Calculations on Sc3Co2Al4 [No. 174] (ferromagnetic order) with LDA (remark: doubtful: it includes the strain energy of another functional's geometry) yield an enthalpy of formation of -0.56 eV/atom.
With HSE06, we obtain for CoNi5Si6 [No. 25] an enthalpy of formation of -0.45 eV/atom.
With r2SCAN, we obtain for Sn3As2Se6 [No. 162] an enthalpy of formation of -0.17 eV/atom.
Calculations on TiSi3TaC5 [No. 156] with RPA@r²SCAN yield an enthalpy of formation of -0.14 eV/atom.
With r2SCAN, we obtain for BaCaPd2Si2 [No. 99] an enthalpy of formation of -0.66 eV/atom.
Calculations on Na2BiFeO4 [No. 10] with MS-B86bl (remark: doubtful: it includes the strain energy of another functional's geometry) yield an enthalpy of formation of -1.21 eV/atom.
With PET-OMAD-S (machine-learned potential), we obtain for B4AlP3As2 [Imm2] an enthalpy of formation of -0.20 eV/atom.
With r2SCAN, we obtain for MoRuSi [No. 187] an enthalpy of formation of -0.34 eV/atom.
Calculations on PbCdSe2 [No. 156] with PBEsol yield an enthalpy of formation of -0.40 eV/atom.
With r²SCAN+D3(BJ), we obtain for B4N2PAs [No. 25] an enthalpy of formation of -0.15 eV/atom.
With SevenNet-l3i5 (machine-learned potential), we obtain for CsBi2NbSe6 [C2/m] (remark: doubtful: it relaxed to a cell whose proportions differ from the given one's by over 8%) an enthalpy of formation of -0.65 eV/atom.
Calculations on Li2CrI4 [No. 12] with r2SCAN yield an enthalpy of formation of -1.18 eV/atom.
With PBEsol, we obtain for Ta4CdC2As [No. 187] an enthalpy of formation of -0.51 eV/atom.
With LDA, we obtain for CsMg4SbAs2 [P4/mmm] an enthalpy of formation of -0.61 eV/atom.
Calculations on ZrNbAg12Sb2 [I4/mmm] with PBEsol yield an enthalpy of formation of 0.15 eV/atom.
Calculations on CdMoF6 [No. 194] with r²SCAN+rVV10 (remark: doubtful: it includes the strain energy of another functional's geometry) yield an enthalpy of formation of -2.30 eV/atom.